DFT results

We ran rev-vdW-DF2//r²SCAN+rVV10 on the reaction Mo(PhEt)* + H2 → Mo(H2)* + PhEt on amorphous WO3 with 4.1 OH per nm² (a model of tungsten's native oxide), carrying the product of Mo(PhEt)2 → Mo(PhEt)* + PhEt (1.46 nm² cell) (remark: not checked against measurements; a lower path may exist; from a constrained structure, not a true saddle; one patch of a glass that a learned potential made; the precursor's own reaction is doubtful) and found that its activation energy E<sub>a</sub> referenced to the adsorbed state is 1.18 eV and its E<sub>TS</sub> relative to the separated reactants is 1.07 eV.
When the reaction O-H* + MoO2Cl2 → O-MoO2Cl* + HCl at a full inhibitor layer of (dimethylamino)dimethyl(octyl)silane (bound by SiMe2(nOct)(NMe2) + H* → SiC10H23* + C2H7N; 2.8 per nm²) on OH-terminated amorphous SiO<sub>2</sub> (4.1 OH nm⁻²) (1.45 nm² supercell) is calculated with r²SCAN+rVV10 (remark: not checked against measurements; one patch of a glass that a learned potential made; the slab has a lower form), the energy of the adsorbed products relative to the separated reactants is 0.89 eV.
We ran r²SCAN+rVV10 on the reaction Ru(tmm)(CO)3 → Ru(tmm)(CO)2* + CO* (Ru(tmm)(CO)3 = tricarbonyl(trimethylenemethane)ruthenium) at a full inhibitor layer of diethyl sulfide (bound by Et2S → C2H5S* + C2H5*; 2.2 per nm²), less one molecule per cell, on clean TiN(100) surface (1.78 nm² supercell) (remark: not checked against measurements; from a constrained structure, not a true saddle) and found that its E<sub>TS</sub> relative to the separated reactants is -0.70 eV, its activation energy E<sub>a</sub> referenced to the adsorbed state is 0.43 eV and its shift of the transition-state energy by the inhibitor, inhibited less uninhibited surface, each at its best site is 0.07 eV.
When the reaction Ge-H* + RuO4 → Ge-(RuO4·H)* on Ge(100)-(2×1):H with one H per dimer atom (1.28 nm² supercell) is calculated with rev-vdW-DF2//r²SCAN+rVV10 (remark: not checked against measurements), the reaction energy from the separated reactants to the adsorbed products, with the surface annealed is -2.31 eV.
We ran transition-state theory on r²SCAN+rVV10 on the reaction Ru(acac)3 → Ru(acac)2* + acac* (Ru(acac)3 = tris(acetylacetonato)ruthenium) at a full inhibitor layer of butanethiol (bound by BuSH → C4H9S* + ½ H2; 5.7 per nm²), less one molecule per cell, on clean Ru(0001) (1.57 nm² surface unit cell, gas-phase pressure of 10 Pa) (remark: not checked against measurements; a structure isn't fully relaxed; a surface atom is drawn up, over an unknown barrier; from a constrained structure, not a true saddle; with estimated vibrations) and found that its log10 of the prefactor of the reaction from the adsorbed state in s⁻¹ at 250 °C is 8.6 and its log k (base 10, k in s⁻¹) for the surface reaction from the adsorbed state at 250 °C is -51.2.
When the reaction HfCl4 → HfCl3* + Cl* at a full inhibitor layer of benzoic acid (bound by PhCOOH + OH* → C7H5O2* + H2O; 5.0 per nm²), less one molecule per cell, on OH-terminated amorphous HfO<sub>2</sub> (6.7 OH nm⁻²) (1.19 nm² surface unit cell, gas-phase pressure of 10 Pa) is calculated with transition-state theory on optB88-vdW//r²SCAN+rVV10 (remark: not checked against measurements; from a constrained structure, not a true saddle; one patch of a glass that a learned potential made; the product can fall back, so it assumes a further step that takes 1 s; the top may be a constrained point on the way into the layer; with estimated vibrations), the lg(r<sub>net</sub> / s⁻¹) per site, competing pathways excluded, T = 150 °C is -7.8, the lg(r<sub>net</sub> / s⁻¹) per site, competing pathways excluded, T = 250 °C is -8.9 and the lg(r<sub>net</sub> / s⁻¹) per site, competing pathways excluded, T = 350 °C is -9.6.
We ran optB88-vdW//r²SCAN+rVV10 on HfCl4 adsorbed on a full inhibitor layer of benzenethiol (bound by PhSH → C6H5S* + ½ H2; 2.0 per nm²), less one molecule per cell, on clean W(110) (1.48 nm² supercell) (remark: not checked against measurements) and found that its adsorption energy of the intact molecule, negative when bound is -2.84 eV.
We ran optB88-vdW//r²SCAN+rVV10 on the reaction N-H* + HfCl4 → N-HfCl3* + HCl at a full inhibitor layer of phenol (bound by phenol → C6H5O* + H*; 1.7 per nm²), less one molecule per cell, on amorphous Si3N4 with 4.3 NH2 and 4.3 NH per nm² (1.16 nm² cell) (remark: not checked against measurements; its edge-sharing tetrahedra may be unusually reactive; one patch of a glass that a learned potential made; the slab has a lower form) and found that its E<sub>TS</sub> relative to the separated reactants is -1.64 eV, its activation energy E<sub>a</sub> referenced to the adsorbed state is 0.36 eV, its shift of the transition-state energy by the inhibitor, inhibited less uninhibited surface, each at its best site is -0.41 eV and its reaction energy from the separated reactants to the separated products is -0.80 eV.
We ran r²SCAN+rVV10 on bis(ethylcyclopentadienyl)ruthenium adsorbed on a full inhibitor layer of butanethiol (bound by BuSH → C4H9S* + H*; 2.5 per nm²), less one molecule per cell, on clean TiC(100) surface (1.21 nm² supercell) (remark: not checked against measurements) and found that its adsorption energy of the intact molecule, negative when bound is -1.23 eV.
When the reaction HfCp(OMe)3 → Hf(OMe)3* + C5H5* (HfCp(OMe)3 = (cyclopentadienyl)trimethoxohafnium) at a full inhibitor layer of aniline (bound by aniline → C6H6N* + ½ H2; 5.4 per nm²), less one molecule per cell, on bare Cu(111) (1.48 nm² cell, gas at 10 Pa) is calculated with transition-state theory on rev-vdW-DF2//r²SCAN+rVV10 (remark: not checked against measurements; from a constrained structure, not a true saddle; the top may be a constrained point on the way into the layer; with estimated vibrations), the Arrhenius activation energy referenced to the adsorbed state at 250 °C is 2.02 eV, the log k (base 10, k in s⁻¹) for the surface reaction from the adsorbed state at 250 °C is -8.6, the common logarithm of the rate coefficient for the reverse process (per second) at 250 °C is 2.7 and the log10 of the site-normalised forward rate (s⁻¹) at 250 °C, reverse step neglected is -19.1.
We ran transition-state theory on optB88-vdW//r²SCAN+rVV10 on HfCl4 adsorbed on a full inhibitor layer of butylphosphonic acid (bound by BuPO3H2 → PC4H10O3* + H*; 2.8 per nm²), less one molecule per cell, on wurtzite CoO(0001) with 5.7 bridging OH per nm² (a model of native cobalt oxide) (1.40 nm² surface unit cell, gas-phase pressure of 10 Pa) (remark: not checked against measurements; this method nearly closes the oxide's gap; with estimated vibrations) and found that its log10 of the equilibrium fractional coverage by the intact molecule at 250 °C, ignoring reactions is 0.0.
We ran r²SCAN+rVV10 on the reaction [C5H14NSi]* + Hf(NMe2)4 → NMe2* + [C5H14NSi]Hf(NMe2)3* (Hf(NMe2)4 = tetrakis(dimethylamido)hafnium) at a full inhibitor layer of (dimethylamino)trimethylsilane (bound by SiMe3(NMe2) → SiC5H14N* + ½ H2; 1.9 per nm²) on clean Ir(111) (1.59 nm² supercell) and found that its Bader net atomic charge of the reacting Ir at the saddle point is 0.05 e and its Bader net atomic charge of the reacting Hf at the saddle point is 2.41 e.
We ran r²SCAN+rVV10 on the reaction O-H* + Zr(NMe2)4 → O-Zr(NMe2)3* + HNMe2 (Zr(NMe2)4 = tetrakis(dimethylamido)zirconium) at a full inhibitor layer of acetylacetone (enol) (bound by Hacac + OH* → C5H7O2* + H2O; 3.0 per nm²) on hydroxylated m-ZrO<sub>2</sub>(-111) with 4.5 bridging OH/nm² (1.33 nm² supercell) (remark: the inhibitors move aside, over an unknown barrier) and found that its H–N distance between the reacting atoms in the transition state is 1.04 Å, its Zr–O distance between the reacting atoms in the transition state is 2.83 Å, its O–H distance between the reacting atoms in the transition state is 1.78 Å and its Zr–N distance between the reacting atoms in the transition state is 2.24 Å.
When the initial uptake of bis(ethylbenzene)molybdenum with no inhibitor on clean Co(0001) vs. amorphous SiO<sub>2</sub> with 4.1 OH/nm² (precursor partial pressure 10 Pa) is calculated with transition-state theory on optB88-vdW//r²SCAN+rVV10 (no better than guessing on published processes) (remark: r2SCAN+rVV10 missed its lab check on sticking probabilities; first steps on ideal surfaces, not a film's selectivity; one patch of a glass that a learned potential made; the limits are for a further step that takes 1 s or no time; the slab has a lower form; this approach missed its lab check on selectivity; uptake on Co(0001) may be too high; uptake on SiO2 is rough), the lower bound on the base-10 logarithm of the uptake rate on Co(0001) relative to SiO<sub>2</sub> at 150 °C is 0.0, the lower bound on the base-10 logarithm of the uptake rate on Co(0001) relative to SiO<sub>2</sub> at 250 °C is 2.0, the lower bound on the base-10 logarithm of the uptake rate on Co(0001) relative to SiO<sub>2</sub> at 350 °C is 2.6, the upper estimate of log10 of the uptake rate on Co(0001) relative to SiO<sub>2</sub> at 150 °C is 3.2, the upper estimate of log10 of the uptake rate on Co(0001) relative to SiO<sub>2</sub> at 250 °C is 6.3 and the upper estimate of log10 of the uptake rate on Co(0001) relative to SiO<sub>2</sub> at 350 °C is 8.4.
We ran transition-state theory on rev-vdW-DF2//r²SCAN+rVV10 on MoF6 adsorbed on a full inhibitor layer of bis(dimethylamino)dimethylsilane (bound by SiMe2(NMe2)2 → SiC6H17N2* + ½ H2; 2.0 per nm²), less one molecule per cell, on clean Mo(110) (1.54 nm² surface unit cell, gas-phase pressure of 10 Pa) (remark: not checked against measurements; with estimated vibrations) and found that its log10 of the equilibrium fractional coverage by the intact molecule at 400 °C, ignoring reactions is 0.0.
We ran transition-state theory on optB88-vdW//r²SCAN+rVV10 on MoCl5 adsorbed on a full inhibitor layer of pyridine (bound by pyridine → C5H4N* + ½ H2; 5.2 per nm²) on bare cubic TaN(100), distorted (1.54 nm² cell) (remark: not checked against measurements; each molecule is taken to wait as the bound ion; the adsorbed precursor is ionized, so this holds only at about one per cell; the ideal slab's distortion is peculiar to this cell; the reference layer relaxed to a lower form; with estimated vibrations) and found that its k<sub>B</sub> T² d ln k<sub>des</sub>/dT for molecular desorption at 400 °C is 2.16 eV, its log10(k<sub>des</sub>/s⁻¹) for molecular desorption at 250 °C is -4.0, its log10(k<sub>des</sub>/s⁻¹) for molecular desorption at 400 °C is 0.7 and its log10(k<sub>des</sub>/s⁻¹) for molecular desorption at 550 °C is 3.6.
We ran optB88-vdW//r²SCAN+rVV10 on the reaction [C2H3O2]* + Ru(EtCp)2 → EtCp* + [C2H3O2]Ru(EtCp)* (Ru(EtCp)2 = bis(ethylcyclopentadienyl)ruthenium) at a full inhibitor layer of acetic acid (bound by AcOH + OH* → C2H3O2* + H2O; 4.1 per nm²), less one molecule per cell, on amorphous MoO<sub>3</sub> surface bearing 4.1 OH groups per square nanometer, a model of the native oxide on Mo metal (1.46 nm² supercell) (remark: not checked against measurements; a structure isn't fully relaxed; one patch of a glass that a learned potential made; the reference layer relaxed to a lower form) and found that its energy of the adsorbed products relative to the separated reactants is 0.87 eV.
When the reaction MoO2(acac)* + H2 → MoHO2* + Hacac on amorphous Ta<sub>2</sub>O<sub>5</sub> with adsorbed O-MoO<sub>2</sub>(acac)* (OH density 4.7 per nm²) from the reaction of MoO<sub>2</sub>(acac)2 with O-H* that releases acetylacetone (1.27 nm² supercell) is calculated with r²SCAN+rVV10 (remark: one patch of a glass that a learned potential made; the precursor's own reaction is doubtful; the reference surface relaxed to a lower form; the slab has a lower form), the Bader net atomic charge of the reacting Mo at the saddle point is 2.69 e.
When the reaction MoCl5 → MoCl4* + Cl* at a full inhibitor layer of ethanol (bound by EtOH → C2H5O* + H*; 5.1 per nm²) on bare C54-TiSi2(001) (1.57 nm² cell) is calculated with optB88-vdW//r²SCAN+rVV10 (remark: not checked against measurements; the inhibitors move aside, over an unknown barrier; the slab has a lower form), the energy of the adsorbed products relative to the separated reactants is -1.66 eV.
We ran optB88-vdW//r²SCAN+rVV10 on the reaction C2H3O2* + H2 → AcOH + H* at a full inhibitor layer of acetic acid (bound by AcOH → C2H3O2* + ½ H2; 6.8 per nm²) on clean Co(0001) (1.47 nm² supercell) (remark: r2SCAN+rVV10 missed its lab check on layers' densities and losses) and found that its E<sub>TS</sub> relative to the separated reactants is 0.41 eV, its largest on-path barrier, referenced to a local minimum along the path is 0.36 eV and its energy of the adsorbed products relative to the separated reactants is -0.11 eV.
When H2 adsorbed on Si(100)-(2×1), with one H on each dimer atom, carrying the product of MoOCl4 → MoOCl3* + Cl* (opening one of the surface's Si-Si bonds) (1.18 nm² supercell) is calculated with transition-state theory on rev-vdW-DF2//r²SCAN+rVV10 (remark: not checked against measurements; the precursor's own reaction is doubtful), the log10(k<sub>des</sub>/s⁻¹) for molecular desorption at 250 °C is 13.0, the log10(k<sub>des</sub>/s⁻¹) for molecular desorption at 350 °C is 12.9 and the log10(k<sub>des</sub>/s⁻¹) for molecular desorption at 450 °C is 12.9.
When H2O adsorbed on a full inhibitor layer of acetylacetone (enol) (bound by Hacac + OH* → C5H7O2* + H2O; 3.6 per nm²) on OH-terminated amorphous Al<sub>2</sub>O<sub>3</sub> (7.2 OH nm⁻²) (1.11 nm² supercell) is calculated with transition-state theory on optB88-vdW//r²SCAN+rVV10 (remark: r2SCAN+rVV10 missed its lab check on layers' densities and losses; one patch of a glass that a learned potential made; the slab has a lower form), the k<sub>B</sub> T² d ln k<sub>des</sub>/dT for molecular desorption at 250 °C is 0.78 eV, the log10(k<sub>des</sub>/s⁻¹) for molecular desorption at 150 °C is 6.9, the log10(k<sub>des</sub>/s⁻¹) for molecular desorption at 250 °C is 8.7, the log10(k<sub>des</sub>/s⁻¹) for molecular desorption at 350 °C is 9.9 and the log10(k<sub>des</sub>/s⁻¹) for molecular desorption at 450 °C is 10.7.
We ran transition-state theory on rev-vdW-DF2//r²SCAN+rVV10 on the reaction Ru(EtCp)2 → C14H17Ru* + H* (by C-H scission; Ru(EtCp)2 = bis(ethylcyclopentadienyl)ruthenium) on clean Ta(110) (1.23 nm² surface unit cell, gas-phase pressure of 10 Pa) (remark: this method missed its lab check on sticking probabilities; assumes that the H is carried off; the adsorbed molecule has a nearly broken bond; with estimated vibrations) and found that its lg(r<sub>net</sub> / s⁻¹) per site, competing pathways excluded, T = 150 °C is 3.9, its lg(r<sub>net</sub> / s⁻¹) per site, competing pathways excluded, T = 250 °C is 4.1, its lg(r<sub>net</sub> / s⁻¹) per site, competing pathways excluded, T = 350 °C is 4.1 and its lg(r<sub>net</sub> / s⁻¹) per site, competing pathways excluded, T = 450 °C is 4.1.
We ran ωB97M-V//r²SCAN+rVV10 on tricarbonyl(trimethylenemethane)ruthenium adsorbed on a full inhibitor layer of (dimethylamino)trimethylsilane (bound by SiMe3(NMe2) + H* → SiC3H9* + C2H7N; 3.3 per nm²) on Si<sub>0.5</sub>Ge<sub>0.5</sub>(100) with OH on each dimer's Si and H on its Ge, on alternate sides of the row (1.22 nm² supercell) (remark: not checked against measurements; one random arrangement of the alloy) and found that its adsorption energy of the intact molecule, negative when bound is -0.53 eV.